SrBe3O4 (P-62c, No. 190)
functional: r²SCAN+rVV10, averaged at 300 K
mean hole mass: 1.97 mₑ

α-cesium fluorosulfinate (Pnma, No. 62)
functional: r²SCAN+rVV10, averaged at 300 K
mean hole mass: 7.61 mₑ

YBi15O24 (Pm, No. 6)
functional: r²SCAN, averaged at 300 K, over all directions
mean hole mass: 3.99 mₑ

ScGaO3 (P63cm, No. 185)
functional: r²SCAN+rVV10, averaged at 300 K
mean hole mass: 2.77 mₑ

Sc2TeS2 (Immm, No. 71)
functional: r²SCAN+rVV10, without spin-orbit coupling, averaged at 300 K, over all directions
mean hole mass: 0.31 mₑ

MgZn2Te3 (Cc)
functional: r²SCAN, without spin-orbit coupling, averaged at 300 K, over all directions
mean hole mass: 0.64 mₑ

Ga2GeTe (I-42d)
functional: r²SCAN+rVV10, without spin-orbit coupling, averaged at 300 K, over all directions
mean hole mass: 0.31 mₑ

Sr3In2O6 (I4/mmm, No. 139)
functional: r²SCAN, averaged at 300 K, over all directions
mean hole mass: 0.93 mₑ

tristrontium aluminate (Sr3Al2O6) (I4/mmm, No. 139)
functional: r²SCAN+rVV10, averaged at 300 K
mean hole mass: 1.14 mₑ

BiScS3 (Pnma, No. 62)
functional: r²SCAN+rVV10, without spin-orbit coupling, averaged at 300 K, over all directions
mean hole mass: 1.16 mₑ

RbNd2AgS4 (Cmcm, No. 63)
functional: r²SCAN+rVV10, without spin-orbit coupling, averaged at 300 K, over all directions
mean hole mass: 0.87 mₑ

zircon-type holmium vanadate
functional: r²SCAN+rVV10, without spin-orbit coupling, averaged at 300 K, over all directions
mean hole mass: 4.08 mₑ